* dissociation of adsorbed Ni(CH$_{2}$CHCH$_{2}$)$_{2}$ into adsorbed Ni(CH$_{2}$CHCH$_{2}$)(CH$_{2}$CHCH) and H on the Ni-covered, Si-terminated NiSi$_{2}$(111) surface (15.6 Ni nm⁻²), lateral cell area: 1.15 nm²: RPBE//rev-vdW-DF2 (remark: the barrier may be too low, as DFT didn't follow the whole path) transition-state energy referenced to the vapour-phase reactant -0.09 eV
* reaction MoCp2Cl2* → MoCpCl2* + (Cp)* on Mo(110) precovered with 3.4 C2H5 per nm², lateral cell area: 1.75 nm²: optB88-vdW//rev-vdW-DF2 (remark: the same calculation in rev-vdW-DF2 missed its lab check on clean surfaces' barriers; any barrier to entering the layer is left out; only an estimate, as no saddle converged) transition-state energy referenced to the vapour-phase reactant -1.59 eV
* hydrogen loss from adsorbed CH$_{3}$CH(CH$_{3}$)OH (CH$_{3}$CH(CH$_{3}$)OH* → CH$_{3}$C(CH$_{3}$)OH* + H*) on the Ru(0001) slab carrying 1.9 preadsorbed C5H4Me groups per nm², lateral cell area: 1.59 nm²: r2SCAN+rVV10//rev-vdW-DF2 (remark: the same calculation in rev-vdW-DF2 missed its lab check on clean surfaces' barriers; any barrier to entering the layer is left out) transition-state energy referenced to the vapour-phase reactant -0.03 eV
* the reaction WO2Cl2* → WO2Cl* + Cl* on Si-terminated tetragonal WSi2(112) precovered with 5.6 I per nm², 1.24 nm² cell: r2SCAN+rVV10//rev-vdW-DF2 (remark: the same calculation in rev-vdW-DF2 missed its lab check on clean surfaces' barriers; the saddle has no imaginary mode on a rigid slab; the surface itself rearranges; counts from the reactant's rearranged layer; the top may be too high, as its layer is in a higher form than the reactant's; may include a further rebuilding of the surface) transition-state energy referenced to the vapour-phase reactant -1.14 eV, transition-state destabilisation relative to the clean surface, both energies referenced to the gas (positive = less stable) 1.41 eV
* the reaction Ir(cod)(Cp)* → Ir(cyclo[CCH2CH2CHCHCH2CH2CH])(Cp)* + H* on Ir(111) precovered with 7.4 O per nm², 1.61 nm² cell, cod: 1,5-cyclooctadiene: RPBE//rev-vdW-DF2 (remark: the barrier may be too high, as the path starts above the reactants' lowest state; any barrier to entering the layer is left out) transition-state energy referenced to the vapour-phase reactant 2.04 eV
* the reaction Si3H8* → SiH3SiHSiH3* + H* on Si-terminated Mo3Si(110) precovered with 3.7 N(CH3)2 per nm², 1.35 nm² cell: optB88-vdW//rev-vdW-DF2 (remark: the same calculation in rev-vdW-DF2 missed its lab check on clean surfaces' barriers; the layer rearranges into a higher form than its reference, and a lower one may exist; the search may have missed a lower arrangement of the layer) transition-state energy referenced to the vapour-phase reactant -1.31 eV, transition-state destabilisation relative to the clean surface, both energies referenced to the gas (positive = less stable) 0.15 eV
* loss of CH$_{3}$CH(CH$_{2}$)CH$_{3}$ from Al(CH$_{3}$CH(CH$_{2}$)CH$_{3}$)2(EtCp)* to give Al(CH$_{3}$CH(CH$_{2}$)CH$_{3}$)(EtCp)* and CH$_{3}$CH(CH$_{2}$)CH$_{3}$* on the Al termination of Ni$_{2}$Al$_{3}$(10$\bar{1}$1): RPBE//rev-vdW-DF2 (remark: the barrier may be too low, as DFT didn't follow the whole path) transition-state energy referenced to the vapour-phase reactant 0.43 eV
* reaction Si$_{2}$H$_{6}$* → 2 SiH$_{3}$* on Si-terminated tetragonal MoSi$_{2}$(112) precovered with 16.9 F per nm², lateral cell area: 1.24 nm²: r2SCAN+rVV10//rev-vdW-DF2 (remark: the same calculation in rev-vdW-DF2 missed its lab check on clean surfaces' barriers; the layer has a lower arrangement that the search missed; the surface itself rearranges; the layer rearranges into a higher form than its reference, and a lower one may exist; may include a further rebuilding of the surface; only an estimate, as no saddle converged) transition-state energy referenced to the vapour-phase reactant 3.97 eV
* the reaction Co(CH2CHCH2)(CO)3* → Co(CO)3* + CH2CHCH2* on Co/Si-terminated CoSi(100) precovered with 2.6 N(CH3)2 per nm², 1.56 nm² cell: optB88-vdW//rev-vdW-DF2 (remark: the same calculation in rev-vdW-DF2 missed its lab check on clean surfaces' barriers; the path may rise further; only an estimate, as no saddle converged; further bonds break past the saddle) transition-state energy referenced to the vapour-phase reactant -1.13 eV
* reaction SiH4* → SiH3* + H* on Ni-terminated δ-Ni2Si(100) (axes b < a < c) precovered with 1.9 (EtCp) per nm², lateral cell area: 1.57 nm²: rev-vdW-DF2 (remark: this method missed its lab check on clean surfaces' barriers; any barrier to entering the layer is left out; the top lies below the separated reactants or products) transition-state energy referenced to the vapour-phase reactant -1.29 eV
* reaction Si$_{2}$Cl$_{6}$* → SiCl$_{2}$SiCl$_{3}$* + Cl* on Si-terminated CoSi$_{2}$(111) precovered with 0.7 iPr-dad per nm², 1.49 nm² cell, iPr-dad: 1,4-diisopropyl-1,4-diazabutadiene: RPBE//rev-vdW-DF2 transition-state energy referenced to the vapour-phase reactant 1.90 eV
* reaction SiH3CH3* → SiH2CH3* + H* on Si-terminated MnP-type RhSi(011) (axes b < a < c) precovered with 4.4 PF3 per nm², lateral cell area: 1.58 nm²: optB88-vdW//rev-vdW-DF2 (remark: the same calculation in rev-vdW-DF2 missed its lab check on clean surfaces' barriers; any barrier to entering the layer is left out) transition-state energy referenced to the vapour-phase reactant -0.19 eV